Computed values

| Crystal | Space group | Method | Remark | Result |
|---|---|---|---|---|
| Cu2PtPdSc4 | R-3m, No. 166 | r2SCAN | - | d_NN(Sc–Cu) 2.81 Å; d_NN(Sc–Pt) 2.81 Å; d_NN(Sc–Pd) 2.83 Å |
| Cu5Pt6P | C2/m, No. 12 | r2SCAN | - | d_NN(Pt–P) 2.46 Å; smallest copper–copper separation d_min 2.48 Å; d_NN(Pt–Cu) 2.51 Å |
| C14H23NOSi | P-1, No. 2 | r²SCAN+rVV10 | - | B_0 9 GPa |
| ScCo2RbCl8 | C2/m, No. 12 | r²SCAN+U+rVV10 | - | CBM effective mass 24.00 m0 |
| NpIn2ScO8 | Cmmm, No. 65 | r2SCAN | - | V/N 13.2 Å^3/atom |
| FeNiPd14 | Amm2 | r2SCAN | - | plasma energy 4.59 eV; root mean square (RMS) electron velocity on the Fermi surface 3.46 ×10⁵ m/s; λ × ρ_0 10.7 ×10⁻¹⁶ Ω m²; lowest plasma frequency ω_p 3.76 eV; ħω_p (max) 5.26 eV; electrical resistivity times electron mean free path (ρ·λ) for transport along the best axis 8.24 ×10⁻¹⁶ Ω m² |
| C6ON2S4F | Cmc21, No. 36 | r²SCAN+rVV10 | elastically unstable | mass density 2.28 g/cm3 |
| CoCuAg2F6 | P21/c, No. 14 | r²SCAN+U | - | hole mass along the b-axis 1.4 m0; hole effective mass along the a axis 1.4 m0 |